DFT results

monoclinic In8PAs3Sb4 (space group Cm), Ge_Sb (site 2 of 4), 1/12 substitution by PET-OMat-S (machine-learned potential) => energy of substitution 0.58 eV
rhombohedral PbSnS2 (space group R3m), Sb_S (6-fold site), 1/14 substitution by HSE06 (remark: doubtful: it includes the strain energy of another functional's geometry) => energy of substitution 1.47 eV
triclinic Mg2Cd4Se5Te (space group P1), I_Se (site 5 of 5), 1/20 substitution by r2SCAN => energy of substitution 1.24 eV
tetragonal HfPd6Ag (space group P4/mmm), Au_Ag, 1/4 substitution by HSE06 (remark: doubtful: it includes the strain energy of another functional's geometry) => energy of substitution -0.21 eV
triclinic Hf3Zr3CN3 (space group P1), Sn_Zr (next to 2 C and 4 N), 1/9 substitution by BEEF-vdW (remark: doubtful: it includes the strain energy of another functional's geometry) => energy of substitution 5.47 eV
tetragonal Sr2IrCoSi2 (space group P-4m2), Pt_Ir, 1/4 substitution by LDA (remark: doubtful: it includes the strain energy of another functional's geometry) => energy of substitution -0.08 eV
monoclinic BaGaP2O8 (space group C2/m), C_P, 1/8 substitution by r2SCAN => energy of substitution 6.83 eV
BaCaNi4Ge2 (space group P-6m2), Mn substituting for Ni (6-fold site), 1 in 16 by PET-OMat-S (machine-learned potential) => energy of substitution 0.73 eV
orthorhombic In5AlP6 (space group Pmm2), Ge_In (site 2 of 3), 1/10 substitution by HSE06 (remark: doubtful: it includes the strain energy of another functional's geometry) => energy of substitution 1.59 eV
Ca3Au9Sn2 (space group C2/m), Zr substituting for Ca (18-fold site), 1 in 6 by r2SCAN+D3(BJ) (remark: doubtful) => energy of substitution 0.91 eV
orthorhombic TaMo3Se8 (space group Pmm2), Cl_Se (site 3 of 4), 1/16 substitution by SevenNet-l3i5 (machine-learned potential) (remark: doubtful: it includes the strain energy of another functional's geometry) => energy of substitution 0.20 eV
hexagonal Zr5Pb3O (space group P63/mcm), N_O, 1/4 substitution by HSE06 => energy of substitution 1.40 eV
Ag2In2GeSe6 (space group Cc), Al substituting for Ge, 1 in 4 by LDA (remark: doubtful: it includes the strain energy of another functional's geometry) => energy of substitution -0.94 eV
tetragonal Be2SSe (space group I-42d), Br_S, 1/8 substitution by r2SCAN => energy of substitution 3.02 eV
monoclinic Ti3SnC (space group C2/m), W_Ti (site 2 of 2), 1/18 substitution by PBEsol => energy of substitution 1.65 eV
rhombohedral Ba4N2FBr (space group R-3m), C_N, 1/8 substitution by r2SCAN => energy of substitution 3.50 eV